{"formula": "Au1 Hf1 Nb1(100) surface", "sg": "P4/nmm", "case": "8.5 Å thick film", "xc": "DFT (LDA)", "remark": "doubtful: it includes the strain energy of another functional's geometry", "surface energy [J/m2]": 2.3}
{"formula": "AuAg4Al", "sg": "Cmmm", "case": "(010) surface, 12.5 Å film", "xc": "DFT (r2SCAN)", "surface energy [J/m2]": 1.1}
{"formula": "HfCoNiGa", "sg": "F-43m", "case": "(110) surface, 4.2 Å film", "xc": "r2SCAN+rVV10", "remark": "doubtful: it includes the strain energy of another functional's geometry", "surface energy [J/m2]": 2.2}
{"formula": "Cd5S3SeTe", "sg": "Imm2", "case": "(010) surface, 8.5 Å film", "xc": "DFT (PBEsol)", "surface energy [J/m2]": 0.3}
{"formula": "Ra1 S3 Sr2(11-20) surface", "sg": "P-3m1", "case": "8.7 Å thick film", "xc": "HISS", "remark": "doubtful: it includes the strain energy of another functional's geometry", "surface energy [J/m2]": 0.8}
{"formula": "LuTlPo2", "sg": "R-3m", "case": "(11-20) surface, 6.6 Å film", "xc": "hybrid DFT (HSE06)", "surface energy [J/m2]": 0.5}
{"formula": "Ge1 O6 Sc1 Ta1(100) surface", "sg": "P4_2nm", "case": "4.6 Å thick film", "xc": "GAM", "remark": "doubtful: it includes the strain energy of another functional's geometry", "surface energy [J/m2]": 0.7}
{"formula": "Sr2Ca6Ir", "sg": "Fm-3m", "case": "(111) surface, 19.5 Å film", "xc": "DFT (PBEsol)", "surface energy [J/m2]": 0.4}
{"formula": "P1 Pd2(111) surface", "sg": "Fm-3m", "case": "9.8 Å thick film", "xc": "DFT (PBEsol)", "surface energy [J/m2]": 0.9}
{"formula": "Pt2AuCu", "sg": "R-3m", "case": "(10-10) surface, 8.0 Å film", "xc": "DFT (r2SCAN)", "surface energy [J/m2]": 1.7}
{"formula": "Ti4AuC2Sb", "sg": "P-6m2", "case": "(11-20) surface, 7.8 Å film", "xc": "DFT (PBEsol)", "surface energy [J/m2]": 2.0}
{"formula": "Zr2IrZn", "sg": "P21/m", "case": "(010) surface, 6.5 Å film", "xc": "DFT (r2SCAN)", "surface energy [J/m2]": 1.9}
{"formula": "Rh4 Sc1 Zn1 Zr2(11-20) surface", "sg": "R-3m", "case": "9.0 Å thick film", "xc": "PET-MAD-S 1.6 (machine-learned potential)", "surface energy [J/m2]": 1.8}
{"formula": "Hg4 Pb1 Se5(100) surface", "sg": "Imm2", "case": "8.8 Å thick film", "xc": "HISS", "remark": "doubtful: it includes the strain energy of another functional's geometry", "surface energy [J/m2]": 0.2}
{"formula": "Bi2 Ca2 S1 Sr2(100) surface", "sg": "I4/mmm", "case": "7.8 Å thick film", "xc": "HSE12", "remark": "doubtful: it includes the strain energy of another functional's geometry", "surface energy [J/m2]": 0.7}
{"formula": "Mn4AuC2As", "sg": "P-6m2", "case": "(11-20) surface, 4.4 Å film", "xc": "MACE-MPA-0 (machine-learned potential)", "surface energy [J/m2]": 1.6}
{"formula": "B1 V1(001) surface", "sg": "Pnma", "case": "4.3 Å thick film", "xc": "DFT (r2SCAN)", "surface energy [J/m2]": 4.2}
{"formula": "ordered Sr0.8Ca0.2Te(110) surface", "sg": "I4/mmm", "case": "9.8 Å thick film", "xc": "DFT (LDA)", "remark": "doubtful: it includes the strain energy of another functional's geometry", "surface energy [J/m2]": 0.4}
{"formula": "Al3 Co2 Ni1(11-20) surface", "sg": "P3m1", "case": "4.0 Å thick film", "xc": "PBEsol+SOC", "surface energy [J/m2]": 1.9}
{"formula": "Ba1 Ga6 Mg2(100) surface", "sg": "Immm", "case": "6.5 Å thick film", "xc": "AM05", "remark": "doubtful: it includes the strain energy of another functional's geometry", "surface energy [J/m2]": 0.8}
{"formula": "ordered In0.5Al0.5S(100) surface", "sg": "C2", "case": "10.0 Å thick film", "xc": "optB88-vdW", "remark": "doubtful: it includes the strain energy of another functional's geometry", "surface energy [J/m2]": 0.3}
{"formula": "Br2 Yb1(110) surface", "sg": "Pnnm", "case": "9.3 Å thick film", "xc": "hybrid DFT (HSE06)", "surface energy [J/m2]": 0.2}
{"formula": "Ga2 Mo2 Ti1(100) surface", "sg": "P4/mbm", "case": "13.3 Å thick film", "xc": "DFT (r2SCAN)", "surface energy [J/m2]": 2.8}
{"formula": "Ag1 Mg1 Zn2(100) surface", "sg": "I-4m2", "case": "8.2 Å thick film", "xc": "DFT (LDA)", "remark": "doubtful: it includes the strain energy of another functional's geometry", "surface energy [J/m2]": 1.1}
{"formula": "ThCuPO", "sg": "P4/nmm", "case": "(100) surface, 7.7 Å film", "xc": "DFT (PBEsol)", "surface energy [J/m2]": 1.5}
{"formula": "Ir3Rh", "sg": "Pm-3m", "case": "(111) surface, 8.8 Å film", "xc": "r2SCAN+SOC", "remark": "doubtful: it includes the strain energy of another functional's geometry", "surface energy [J/m2]": 2.4}
{"formula": "ordered Hg0.25Zn0.75S0.75Se0.25(11-20) surface", "sg": "R3m", "case": "9.8 Å thick film", "xc": "Stillinger-Weber (force field)", "surface energy [J/m2]": 0.9}
{"formula": "Au1 In1 Te2(100) surface", "sg": "P2_1", "case": "13.7 Å thick film", "xc": "PET-MAD-S 1.6+D3(BJ) (machine-learned potential)", "surface energy [J/m2]": 0.2}
{"formula": "Cu1 Pt1 Sb1(001) surface", "sg": "Cmce", "case": "12.9 Å thick film", "xc": "r2SCAN+D3(BJ)", "remark": "doubtful: it includes the strain energy of another functional's geometry", "surface energy [J/m2]": 1.7}
{"formula": "Ca2 O4 Si1(001) surface", "sg": "C2/c", "case": "5.9 Å thick film", "xc": "hybrid DFT (HSE06)", "surface energy [J/m2]": 0.7}
{"formula": "GdNi4As2", "sg": "P42/mnm", "case": "(001) surface, 9.3 Å film", "xc": "hybrid DFT (HSE06)", "remark": "doubtful: it includes the strain energy of another functional's geometry", "surface energy [J/m2]": 1.2}
{"formula": "Ge2 In3 La3 Ni1(10-10) surface", "sg": "P-62m", "case": "6.5 Å thick film", "xc": "optB88-vdW", "remark": "doubtful: it includes the strain energy of another functional's geometry", "surface energy [J/m2]": 1.0}